Computed values

r²SCAN predicts that CaY2BiO6 (R3, rhombohedral) has a bulk-to-shear modulus ratio of 2.28, a speed of sound (longitudinal) of 5.74 km s⁻¹, a shear sound velocity of 3.02 km s⁻¹, an average sound velocity of 3.38 km s⁻¹, a Debye temperature TD of 409 K and a glass limit of κ_lat of 1.1 W m⁻¹ K⁻¹.